Compound	Symmetry	Case	Method	Remark	Result
double perovskite strontium aluminum tantalate	Fm-3m	+1% uniaxial deformation along [110]	DFT (PBEsol)	-	strong-absorption onset (α = 10 μm⁻¹) 4.406 eV; reflectivity at 589 nm 13.79 %; RI at 589 nm 2.182; extinction coefficient at 589 nm 0.000; RI at 193 nm 2.007; extinction coefficient at 193 nm 0.573
Cs2PbCl5Br	I4mm	-	PET-MAD-S 1.6 (machine-learned potential)	without LO-TO splitting	top zone-centre optical mode 263 cm⁻¹
Cd3ZnSTe3	R3m	-	DFT (PBEsol)	-	C33 80.33 GPa; C44 13.99 GPa; median photon energy hν for optical transitions 4.147 eV; Poisson's ratio νH in the Hill approximation 0.342; longitudinal wave velocity of the polycrystalline aggregate 3.490 km/s; isotropic aggregate VS 1.709 km/s
Ti3TaAl2N2	P-3m1	P-3m1 ordered phase, 0% dissimilar pairs	PET-OMat-S (machine-learned potential)	-	volume 13.4 Å^3/atom
NiAg3InBi	P3m1	-	r2SCAN meta-GGA	-	calculated density 10.06 g/cm³; ⟨dNN⟩ 2.774 angstrom; cell length a 4.550 angstrom; length of lattice vector c 6.497 angstrom; average of the 10 shortest interatomic distances from the Ag site 2.962 angstrom
Cs4Au2AsP	Amm2	-	HSE06 hybrid DFT	-	volume 36.7 Å^3/atom
Mg5Sc3	I4/mmm	-	MACE-MPA-0 (machine-learned potential)	-	lowest optical phonon frequency at Γ (imaginary shown as negative) 114.9 cm⁻¹
Cs4SnO4	C2/m	-	HSE06 hybrid DFT	-	calculated VBM–CBM gap 2.74 eV
Ta3Hg	Pm-3n	-	r2SCAN meta-GGA	-	lowest optical phonon frequency at Γ (imaginary shown as negative) 59.80 cm⁻¹
In4Ga3AlAs8	P-4m2	-	r²SCAN0	-	calculated VBM–CBM gap 1.69 eV
BaIn2O4	I4/mmm	in the unit cell of SrIn2O4	r²SCAN+D3(BJ)	-	⟨dNN⟩ 2.098 angstrom; average of the 8 shortest interatomic distances from the Ba site 2.668 angstrom
SrMgNiPdSi2	P21/m	-	PET-OMat-S (machine-learned potential)	-	E_f -0.58 eV/atom
La2AgSb2O	C2/m	-	SevenNet-0 (machine-learned potential)	-	bulk modulus K 51 GPa
Ba2SrP2O8	R-3m	-	r2SCAN meta-GGA	-	E_f -3.20 eV/atom
Ga4NPAs2	P-4m2	-	HSE06 hybrid DFT	-	calculated VBM–CBM gap 0.75 eV
K2Li4SbAs	Pmm2	+1.5% isotropic strain within the (001) plane	r2SCAN meta-GGA	-	strong-absorption onset (α = 10 μm⁻¹) 2.499 eV; reflectivity at 589 nm 24.66 %; RI at 589 nm 2.966; extinction coefficient at 589 nm 0.131; RI at 193 nm 0.889; extinction coefficient at 193 nm 1.486
GaAlS2	P-6m2	-	r²SCAN+D3(BJ)	-	C13 9.79 GPa; C33 34.28 GPa; C44 10.53 GPa; Poisson's ratio νH in the Hill approximation 0.237
MoSTe	P63mc	-	optB88-vdW	-	C33 57.08 GPa; C44 15.31 GPa; Poisson's ratio νH in the Hill approximation 0.238
WReSe4	-	sheet	SCAN	-	density of states within about 0.2 eV of the Fermi energy 0.425 states/eV per atom
Sc2MnZn	Cmmm	↑↑ spin arrangement	WC	-	density of states within about 0.4 eV of the Fermi energy 1.100 states/eV per atom; electron spin polarization in an energy window around EF -44.76 %; highest spin magnetic moment among all atomic sites 2.024 μ_B
W2MoS6	P-6m2	-	HSE06+D3(BJ)	-	calculated VBM–CBM gap 1.39 eV
BaCaAsBr	R-3m	-	DFT (PBEsol)	doubtful	harmonic mean of the directional hole effective masses 4.459 m0
TiNbMo3Al3	Pmm2	+1.5% shear deformation between [100] and [001]	rSCAN	-	density of states within about 0.2 eV of the Fermi energy 0.630 states/eV per atom
Ni7PtSn8	P-3m1	-2.25% uniaxial deformation along [1-100]	r2SCAN meta-GGA	-	mean ε_trans 0.772 %